1. reaction Ru(Me-amd)2(CO)2* → Ru(Me-amd)2(CO)* + CO* on Ru(0001) precovered with 23.9 B per nm², 1.59 nm² cell, Me-amd: N,N'-dimethylacetamidinate: harmonic transition-state theory on r2SCAN+rVV10//rev-vdW-DF2 (remark: the same calculation in rev-vdW-DF2 missed its lab check on clean surfaces' barriers; the barrier may be too high, as the path starts above the reactants' lowest state; the surface itself rearranges; the search may have missed a lower arrangement of the layer; may be too fast, as any rise to the separated fragments isn't counted) base-10 logarithm of the reactive sticking coefficient at 300 °C -11.3
2. polar orthorhombic (Pca21) HfO2 with Gd on 6.25% of the cation sites and F on 3.12% of the anion sites, σ = 0, single SQS configuration, Hf30Gd2O62F2: r2SCAN+rVV10 effective coordination number of gadolinium 6.9
3. AcOH-assisted H₂O cleavage of the Si-N bond of Si(NHSiH3)2F-NHSiH3 in water (Si₃N₄ cluster model), 3 additional explicit water molecules, 1 M etchant, associative mechanism: LC-ωPBE-D3(BJ)/SMD//B3LYP-D4 (remark: this method missed its lab check; the change with temperature is unreliable; ωB97M-V's Si-N barriers are far below those from measured etch rates) log10 of the Eyring rate constant per bond (s⁻¹) at 80 °C and 1 M etchant 4.7
4. bulkward diffusion of N at tetragonal-phase MoSi2(110) (Mo/Si termination), N_ads → N_sub for the weakest-bound of 3 adatoms per cell (5.6 atoms nm⁻²), minimum-energy sites, subsurface site taken within the first 2.15 Å, coadsorbates staying on the surface: rev-vdW-DF2 (remark: not checked against measurements; the saddle leads to a state with another adatom moved; not the effective barrier, as the route passes a lower minimum that would trap the atom) transition-state energy relative to the initial state, excluding zero-point energy 1.03 eV
5. a-In–Ga–Zn–O with cation ratio In:Ga:Zn = 5:1:3, In atom (bonded to 6 O; 3.67 Å from the defect) at an O vacancy (charge 0; the missing O was bonded to 2 In and 2 Zn; nearest metals Zn at 1.5 Å, In at 1.9 Å, In at 2.0 Å, Zn at 2.9 Å and Zn at 3.5 Å): r2SCAN (remark: such values missed their lab check, which had only other elements; a learned potential made the glass; the structure isn't a minimum in HSE06) ¹¹⁵In NMR quadrupolar coupling parameter C_Q -239 MHz, ηQ 0.50
6. amorphous In-Ga-Zn oxide (In:Ga:Zn = 1:1:2), O atom (bonded to 1 In, 1 Ga and 1 Zn; 3.09 Å from the defect) at an O vacancy with one H 3.4 Å away (charge -1; as H on metal; the missing O was bonded to 1 Ga and 3 Zn; the metals nearest to the vacant site are Zn at 1.5 Å, Ga at 1.6 Å, Zn at 2.8 Å, Zn at 3.3 Å and Zn at 3.4 Å): r2SCAN (remark: not checked against measurements; a learned potential made the glass; metals trap two of the electrons, and in HSE06 such forms are almost never as stable as charge +1; without the cell's charged background, about 0.2 eV higher per unit of positive charge; with the core hole its sign may differ) initial-state O 1s core-level binding energy shift relative to the O average in the defect-free film -0.04 eV, initial-state O 1s core-level shift (CLS) from the same atom's binding energy in the pristine structure 0.05 eV
7. 1T-HfS2 [P-3m1], Ir_Hf: DD-RSH-CAM zero-phonon line energy E_ZPL for capture of an electron by the defect with charge 0 1.81 eV, lattice reorganization energy λ (e⁻ capture, initial q = 0) 0.32 eV, mean energy of the phonons coupled to electron capture by a center of charge 0 32 meV, S (Huang–Rhys, lower bound) for e⁻ capture at q = 0 10.0, classical CC-diagram barrier to nonradiative electron trapping by a defect of charge 0 1.71 eV, photoluminescence peak energy for radiative recombination of a conduction-band electron with the defect in charge state 0 1.48 eV
8. N dangling bond + F, backed by two Si, near the interface of Si3N4 on polar GaN faces, a-Si3N4/GaN(0001) Ga-face, interface 1, 5.4 Å into the a-Si3N4: r2SCAN (remark: one site in one model; a lower structure may be missing; the passivant doesn't stay bonded at the defect; the defect moves or rebonds away from this site; the same calculation in HSE06 missed its lab check) thermodynamic charge transition level ε(-1/-2) referenced to the GaN valence band maximum 2.18 eV
9. wurtzite AlN [P63mc], V_Al-V_N associate, net magnetization 1 μB (q = +1), 0 μB (q = 0), metastable geometry for q = 0: HSE06 (remark: such values missed their lab check) Franck–Condon shift dFC in charge state +1, from the geometry of charge state 0 0.69 eV, Huang–Rhys factor in charge state +1, starting from the geometry of charge state 0 11, accepting-mode phonon energy ħΩ for charge state +1, along the +1/0 configuration coordinate 55 meV, Franck–Condon shift dFC in charge state 0, from the geometry of charge state +1 0.81 eV, Huang–Rhys factor in charge state 0, starting from the geometry of charge state +1 12, accepting-mode phonon energy ħΩ for charge state 0, along the +1/0 configuration coordinate 60 meV
10. alpha-GaN, Ca_Ga-Fe_Ga associate, charge +1, spin 5/2, about Cs symmetry, nucleus: Ga with 4 N at 1.92 to 1.97 Å, 6.24 Å from the atom with the most spin, mean of 2 alike: DD-PBE0 on HSE06 geometries (remark: the ground state is unsure; the isotropic part lacks core polarization) isotropic hf interaction constant a of ⁶⁹Ga -18.1 MHz, ⁶⁹Ga anisotropic hyperfine parameter b (A∥ = a + 2b) 0.43 MHz
11. bare alpha-Al2O3 (0001), C atom (bonded to 2 H and 2 F) of intact adsorbed CH2F2, at a coverage of 0.73/nm²: r2SCAN ΔSCF on r2SCAN+rVV10 geometries (remark: its lab check passed, but had no case like this; less sure, as electrons probably drifted into a level that the hole pulls down) BE(C 1s) relative to E_vac of the surface prior to adsorption (single-line experimental calibration) 295.59 eV
12. CO/Ni(100), clean surface, molecular adsorption, coverage 1.04 nm⁻²: r2SCAN+rVV10 shortest C_ads–Ni_surf bond distance 2.02 angstrom, maximum change in C–O bond length upon adsorption 0.071 angstrom
13. non-crystalline SiO2 with 1 mol of OH per 6 mol of Si (simulation cell Si36O75H6), reaction Si-OH + HBr → Si-Br + H2O of one molecule with one Si-OH bond, for cleavage of one typical Si–O bond of length 1.61 Å, Si center bound to 4 O, departing O bound to 1 H and 1 Si, Si–O–H angle 125°: PBE0-D3(BJ) on r2SCAN+rVV10 geometries (remark: the glass is a bond-switching model) calculated band gap at Γ of the host cell before the molecule is added 8.08 eV, calculated reactant-state energy gap of the cell at the Gamma point (molecule alongside) 7.03 eV, calculated band gap Eg of the simulation cell (Γ point, product) 7.65 eV
14. reaction Ir(EtCp)(chd)* → Ir(EtCp)* + chd* on Ir(100), chd: 1,3-cyclohexadiene: harmonic transition-state theory on optB88-vdW//rev-vdW-DF2 (remark: the same calculation in rev-vdW-DF2 missed its lab check on barriers; an adsorbed state has a lower form, perhaps behind a barrier; a much lower path may exist; DFT didn't follow the whole path) log10 k_fwd (s⁻¹) at 200 °C -13.9, log10 k_fwd (s⁻¹) at 300 °C -9.3, log10 k_fwd (s⁻¹) at 400 °C -6.1
15. zinc-blende InP [F-43m], Cu_In, net spin moment: 2 μB for charge 0, 1 μB for charge -1: DD-r2SCAN offset ΔQ of the potential energy curve minima for charge states 0 and -1 1.87 amu^½ Å, maximum ionic displacement between the 0 and -1 charge states 0.07 angstrom
16. reaction Ru(CO)5(g) + Al(CH3)3(g) → RuAl(s) + 3/2 C2H6(g) + 5 CO(g): RPBE//rev-vdW-DF2 (remark: this method missed its lab check, putting depositions too far uphill) reaction energy (electronic) 1.04 eV, reaction free energy at 200 °C with each gas at 1 bar -1.70 eV, reaction free energy at 300 °C with each gas at 1 bar -2.24 eV, reaction free energy at 400 °C with each gas at 1 bar -2.77 eV
17. cubic diamond (C), Al_C-Mg_C associate, charge +1, spin 1, about C3v symmetry, nucleus: C with 4 C at 1.54 to 1.55 Å, 2.52 Å from the atom with the most spin, mean of 3 alike: r2SCAN on HSE06 geometries (remark: in a test radical the isotropic part was over 25% off the all-electron value) isotropic HFCC for ¹³C 3.25 MHz, ¹³C anisotropic hyperfine parameter b (A∥ = a + 2b) -0.62 MHz
18. β-Ga2O3 [C2/m], Ca on Ga's site next to Fe on Ga's site, in its lowest form at each charge: r2SCAN (remark: the supercell may bias an open shell's anisotropy; not checked against measurements) strain derivative of the defect formation energy, dE_f/dε, for biaxial tension in the (001) plane, q = -1, EF at the VBM -249 meV/%, dE^f/dε under [100] uniaxial tension, charge state -1, EF = EV -60 meV/%
19. 4-cation-layer brookite TiO2(210) slab in vacuum, hkl in the 9.2 × 5.4 × 5.1 Å cell setting, 4 HF/73 Å² adsorbed on each face: LDA on r2SCAN+rVV10 geometries (remark: not checked against measurements; these methods wrongly put other TiO2 phases below rutile) 0 K formation energy E_f relative to bulk rutile (P42/mnm) and HF(g) -181.5 meV per cation, total energy of the uncleaved crystal relative to that of bulk rutile (space group P42/mnm) -31.7 meV per cation
20. m-ZrO2, C_O-Y_Zr associate, charge state +3, 3-fold coordinated O site, C1 symmetry: r2SCAN interatomic distance d_C–O from the defect C, averaged over 2 adjacent O atoms 1.311 angstrom, net spin magnetic moment 0 Bohr magnetons
21. amorphous Ga-Zn-O with Ga:Zn = 5:1, O atom (bonded to 1 Ga and 2 Zn at 1.81 to 2.13 Å), no defects, quench #5: LAK on r2SCAN geometries (remark: such values missed their lab check; a learned potential made the glass) nuclear quadrupole coupling constant C_Q of ¹⁷O 4.48 MHz
22. cubic TaC [Fm-3m], vacancy-mediated migration of tin, on the C sublattice, in a pair with one C vacancy: optB86b-vdW on r2SCAN geometries (remark: the same calculation in r2SCAN missed its lab check) activation energy for diffusion with a frozen-in vacancy concentration 3.06 eV
23. clean MgO(100), F atom (in C4F5; bonded to C, and to Mg of the surface; one of 2 alike) of reacted hexafluorobutadiene (split into C4F5 (on Mg and O) and F (on Mg)), at a coverage of 0.71/nm²: r2SCAN+rVV10 (remark: other products may be lower) F-C bond distance 1.42 angstrom, F(adsorbate)-Mg(surface) bond distance 2.11 angstrom, z − z(top heavy atom of the adsorbate-free surface) 2.1 angstrom
24. diamond cubic Si, Sb_Si-Te_Si associate, charge 0, spin 1/2, about C3v symmetry, nucleus: Si with 4 Si at 2.36 Å, 4.46 Å from the atom with the most spin, mean of 3 alike: DD-PBE0 on HSE06 geometries (remark: the cell is far too small for this state) Voronoi spin population of the atom 0.003 electrons
25. CH3CH(CH3)OH(ads) → CH3CH(CH3)O(ads) + H(ads) on Mo(110) at a CH2CHCH2 precoverage of 2.7 nm⁻², in-plane cell area 1.12 nm²: r2SCAN+rVV10//rev-vdW-DF2 (remark: the same calculation in rev-vdW-DF2 missed its lab check on clean surfaces' barriers; the barrier may be too high, as the path starts above the reactants' lowest state; any barrier to entering the layer is left out) energy of the activated complex relative to the reactant in the gas phase -0.30 eV
26. bimolecular gas-phase insertion step SiCl2 + VCl4 → V(SiCl3)Cl3: r2SCAN-D4//ωB97X-D3(BJ) (remark: the same calculation in ωB97M-V missed its lab check on transition metals' reaction enthalpies) H(products) − H(reactants) at 298 K -125.2 kJ mol⁻¹
27. cubic Y2O3, V_Y-H_i associate, charge -1, spin 1/2, on the Y site with 6 O at a mean 2.28 Å, about C1 symmetry, nucleus: O with 4 Y at 2.28 to 2.35 Å, 2.81 Å from the atom with the most spin: r2SCAN on HSE06 geometries (remark: this charge is never the stable one) Voronoi spin population of the atom 0.089 electrons
28. hydroxylated α-cristobalite SiO2(101) (single silanols, 4.9 OH/nm²), reaction O-BH2* + NH3 → O-BH(NH2)* + H2 (co-reactant's ligand exchange; following O-H* + BH3 → O-BH2* + H2; the grafted B is bonded to one O of the surface), in-plane supercell area of 1.63 nm²: r2SCAN+rVV10 TS bond length of the new B-N bond 1.55 angstrom, TS bond length of the new H-O bond 1.53 angstrom, dTS(H-H) for the new bond 0.82 angstrom, saddle-point distance R(N···H) of the bond broken in the reaction 1.09 angstrom, saddle-point distance R(O···H) of the bond broken in the reaction 1.62 angstrom, saddle-point distance R(B···H) of the bond broken in the reaction 1.57 angstrom
29. amorphous In-Ga-Zn oxide (In:Ga:Zn = 1:4:1), O atom (bonded to 3 Ga; 2.74 Å from the defect) at an O vacancy (charge 0; the missing O was bonded to 2 Ga and 1 Zn; nearest metals Zn at 1.3 Å, Ga at 1.5 Å, Ga at 2.9 Å, Ga at 3.2 Å and Ga at 3.3 Å): r2SCAN (remark: such values missed their lab check; a learned potential made the glass) nuclear quadrupole coupling constant C_Q of ¹⁷O 5.03 MHz, ηQ 0.55
30. α-AlF3(01-12) at its fivefold-coordinated site, ligand transfer F* + SiCl(CH3)3 → Cl* + SiF(CH3)3, which hands Cl to a top Al atom (originally bonded to 5 F), surface area of 1.92 nm² per cell: rev-vdW-DF2//r2SCAN+rVV10 (remark: r2SCAN+rVV10 missed its lab check on barriers) reaction barrier with respect to the adsorbed reactant 0.62 eV, transition-state energy relative to the separated reactants -0.35 eV, reverse barrier height referenced to the adsorbed products 0.57 eV
31. amorphous In-Ga-Zn oxide (In:Ga:Zn = 1:2:1), O atom (bonded to 2 Ga; to 2 Ga and 1 Zn without the defect; 2.73 Å from the defect) at an O vacancy (charge +2; the missing O was bonded to 1 In, 1 Ga and 1 Zn; nearest metals In at 2.1 Å, Zn at 2.3 Å, Ga at 2.6 Å, Ga at 3.7 Å and Ga at 3.9 Å): HSE06 on r2SCAN geometries (remark: such values missed their lab check; a learned potential made the glass) nuclear quadrupole coupling constant C_Q of ¹⁷O -6.98 MHz
32. interstitial H near the interface of SiO2 on Si(001) (model 2), 1.2 Å into the Si from interface 1, bonded to 2 Si at charge +1, bonded to 1 O at charge -1: HSE06 (remark: one site in one model) total spin magnetisation in charge state 0 1 Bohr magnetons, length of the shortest bond formed by the H atom, with Si, charge state 0 1.488 angstrom, IAO charge of the H atom, charge state 0 -0.11 e, largest Hirshfeld atomic magnetic moment, on Si, in charge state 0 0.47 Bohr magnetons